DFT results

formula & system & theory & remark & harmonic frequency ω of the band's lowest-frequency mode [cm⁻¹] & ν̃_harm of the band's highest-wavenumber component [cm⁻¹] \\
\hline
low-cristobalite SiO2(101) (single-silanol coverage: 4.9 nm⁻²) & band of the umbrella of CH3 bonded to N (6 modes per cell) at the reacting site after the step Ge-O-H* + Hf(NMe2)4 → Ge-O-Hf(NMe2)3* + HNMe2 (earlier: GeCl4 binds at O-H and loses Cl as HCl, then H2O replaces the grafted group's Cl with OH, releasing HCl (three times)), cell area 1.6 nm² & r2SCAN+rVV10 & such values missed their lab check in r2SCAN+rVV10; the product may have lower forms & 1420 & 1460 \\